First-principles data

At the DFT (r2SCAN) level, eta-AuSn4 (Ccce) (+2% biaxial strain in the (001) plane) shows a density of states within about 0.2 eV of the Fermi level of 0.446 states/eV per atom, an energy relative to the unstrained cell of 5.796 meV/atom and a mean in-plane stress, positive in tension of 1.605 GPa.

According to r2SCAN+SOC, BaAg₂AlSe₄ (I4̄2m) has a density of states within about 0.2 eV of the Fermi level of 0.377 states/eV per atom.

According to DFT (PBEsol), SrLaZn₂Si₂ (P3̄m1) ((0001) biaxial strain, ε = +1.5%) has a density of states within about 0.2 eV of the Fermi level of 0.425 states/eV per atom, an energy relative to the unstrained cell of 4.557 meV/atom and a mean in-plane stress, positive in tension of 2.234 GPa.

According to DFT (r2SCAN), Mg₂Ge₃ (Pnnm) has a density of states within about 0.2 eV of the Fermi level of 0.308 states/eV per atom.

According to vdW-DF3-opt2, WSn₂S₄Se₂ (C2/m) has a density of states within about 0.2 eV of the Fermi level of 0.487 states/eV per atom.

At the DFT (PBEsol) level, FeRhCu (P4/nmm) shows a density of states within about 0.2 eV of the Fermi level of 1.092 states/eV per atom, a spin polarisation near the Fermi level of -8.27 %, a largest spin moment on one atom of 2.408 μB, a magnetocrystalline anisotropy (positive for an easy axis) of 0.028 meV/atom, a magnetocrystalline anisotropy per volume (positive for an easy axis) of 0.370 MJ/m³ and an orbital moment of the most magnetic element of 0.063 μB.

At the DFT (LDA) level, YV₂Al₄ (I4/mmm) (lattice parameters set to YTi₂Al₄ values) shows a density of states within about 0.2 eV of the Fermi level of 0.667 states/eV per atom.

According to DFT (LDA), PdAgSn (P4/nmm) has a density of states within about 0.2 eV of the Fermi level of 0.431 states/eV per atom.

At the DFT (r2SCAN) level, Ta₃In₂ (R3̄m) (pressure: 2 GPa) shows a density of states within about 0.2 eV of the Fermi level of 0.561 states/eV per atom.

At the DFT (r2SCAN) level, Ag₂CuIn₂ (C2/m) shows a density of states within about 0.2 eV of the Fermi level of 0.280 states/eV per atom.

At the SOGGA11 level, TiCoPtAl (I-4m2) shows a density of states within about 0.2 eV of the Fermi level of 0.577 states/eV per atom and a mean Fermi velocity of 2.163 10⁵ m/s.

According to r2SCAN+rVV10, Hf2VS2Se4 (P-3m1) (+1.6% uniaxial strain along [0001], other dimensions held) has a density of states within about 0.2 eV of the Fermi level of 0.234 states/eV per atom, a spin polarisation near the Fermi level of 77.86 %, a largest spin moment on one atom of 1.415 μB, an energy relative to the unstrained cell of 0.557 meV/atom and a uniaxial stress, positive in tension of 0.498 GPa.